[DFT (r2SCAN)] Ca2PtGeP4 (space group C2/c): density = 4.59 g/cm³, energy above competing phases = 225 meV/atom, cohesive energy = 4.14 eV/atom